Compound  Space group  Theory  Cell volume per atom [Å3/atom]
SrIr2  P63/mmc  DFT (r2SCAN)  18.9